{"formula": "Sb₄AsTe₇", "sg": "P3̄m1, trigonal", "case": "(0001)-oriented surface", "xc": "vdW-DF3-opt2", "surface energy σ [J/m²]": 0.21}
{"formula": "Cd2SeS", "sg": "I-42d", "xc": "r2SCAN+rVV10", "ΔHf [eV/atom]": -0.75}
{"formula": "In2Ga4O9", "sg": "C2/m", "xc": "G0W0 with spin-orbit coupling", "calculated band-gap energy [eV]": 4.22}
{"formula": "TaPd6Ag", "sg": "P4/mmm", "xc": "r2SCAN", "ΔHf [eV/atom]": -0.30}
{"formula": "Sr₂NiSi", "sg": "Cmcm, orthorhombic", "case": "(100)-oriented surface, slab: large", "xc": "the study of adsorption in BEEF-vdW (on RPBE's structures)", "Bayesian error estimate σ for the adsorption energy of oxygen (BEEF-vdW) [eV]": 0.43}
{"formula": "CaZnOS", "sg": "P6₃mc, hexagonal", "experiment": "density = 3.66 g/cm³ (hexagonal, calculated from lattice parameters)", "xc": "r2SCAN", "density ρ [g/cc]": 3.70, "formation energy ΔEcp relative to the most competing phases [meV atom⁻¹]": 8, "E_coh per atom [eV/atom]": 4.42}
{"formula": "Zr₄SiTe₂", "sg": "I4/mcm, tetragonal", "xc": "r2SCAN", "V/N [A^3/atom]": 22.4}
{"formula": "ordered W₀.₂₅Mo₀.₇₅Se₂", "sg": "P6̄m2, hexagonal", "case": "(112̄16)-oriented surface", "xc": "the study of adsorption in HSE06+D4 (starting from r2SCAN+rVV10's structures)", "H adsorption energy (HSE06+D4) [eV]": -0.80}
{"formula": "Hf₂Cu₂Ga₃", "sg": "Cmcm, orthorhombic", "case": "(001)-oriented surface", "xc": "r2SCAN", "surface energy σ [J/m²]": 1.63}
{"formula": "NiRh2Te2", "sg": "Ibam", "xc": "r2SCAN", "density ρ [g/cc]": 9.93, "formation energy ΔEcp relative to the most competing phases [meV atom⁻¹]": 32, "E_coh per atom [eV/atom]": 4.30, "density of states at the Fermi level [per eV per atom]": 0.34}
{"formula": "KNaLaTaO₅", "sg": "P4/nmm, tetragonal", "xc": "r2SCAN", "elongation of the crystal's equilibrium form": 1, "ECS flatness": 1.121, "fraction of the Wulff shape covered by the predominant {hkl} family [%]": 61, "area-weighted mean surface energy from the Wulff construction [J/m²]": 0.66, "5 nm particle formation energy [eV/atom]": -2.913, "sphericity of the equilibrium crystal shape": 0.93}
{"formula": "SnO", "sg": "Pmn21", "case": "In on Sn's site", "xc": "r2SCAN+rVV10, against HSE06's band edges", "depth of the deepest CTL from the closest band edge [eV]": 0.93, "dopant acceptor ionization energy EA − EV [eV]": 0.93}
{"formula": "Y₂CuSb₄", "sg": "P4̄m2, tetragonal", "xc": "r2SCAN+rVV10", "elongation of the crystal's equilibrium form": 1, "ECS flatness": 1.075, "fraction of the Wulff shape covered by the predominant {hkl} family [%]": 25, "area-weighted mean surface energy from the Wulff construction [J/m²]": 0.97, "5 nm particle formation energy [eV/atom]": -0.617, "sphericity of the equilibrium crystal shape": 0.97}
{"formula": "La₃AlTe₆", "sg": "Cmc2₁, orthorhombic", "case": "(110)-oriented surface", "xc": "r2SCAN", "surface energy σ [J/m²]": 0.38}
{"formula": "Ba₁₁Sr₄LuO₁₆", "sg": "I4/mmm, tetragonal", "xc": "r2SCAN0", "V/N [A^3/atom]": 19.4}
{"formula": "ZrNiSi₂", "sg": "Cmcm, orthorhombic", "xc": "r2SCAN", "shear elastic modulus [GPa]": 80, "modulus of elasticity [GPa]": 207}